Simulation summary

Q: What does PBE0-D3(BJ)/SMD//B3LYP-D4 give for the aqueous cleavage of the Si-O bond of SiF3-OAs(OH)2 (a cluster model of arsenic-doped oxide) by HF with H3O⁺ (3 further explicit waters, etchant at 1 mol/L, its parts already together, an alternative to the lowest path found, associative path) (remark: this method missed its lab check)?
A: The Gibbs energy of activation at 25 °C taken as the largest increase from the reactants or any preceding minimum is 35.9 kJ/mol.

Task: estimate the LAK on r2SCAN geometries result for an O atom (bonded to 1 Ga and 3 Zn; 3.29 Å from the defect) at an O vacancy holding one H (charge +1; as H on metal; the missing O was bonded to 1 Ga and 3 Zn; nearest metals Zn at 1.7 Å, Zn at 1.9 Å, Zn at 2.2 Å, Ga at 2.9 Å and Zn at 2.9 Å) in amorphous oxide with a metal composition of In:Ga:Zn = 1:3:6 (remark: such values missed their lab check; a learned potential made the glass).
Answer: ¹⁷O quadrupole coupling constant (C_Q) -3.99 MHz

Q: What does r2SCAN+rVV10//rev-vdW-DF2 give for the bond scission of adsorbed Ta(CH3)3Cl2 that gives Ta(CH3)2Cl2* and CH3* on the Al-terminated (110) surface of Al3Ta (remark: this method puts whole depositions too far uphill; an adsorbed state has a lower form, perhaps behind a barrier)?
A: The reaction energy with each species adsorbed separately is -1.87 eV.

Task: estimate the GGA-PBEsol result for w-AlN:Sc with Sc at 25% of cation sites ((0001) film at +1% biaxial strain, one quasi-random Al36Sc12N48 cell) (remark: not checked against measurements).
Answer: open-circuit LA velocity along c, v_L^D 8.83 km/s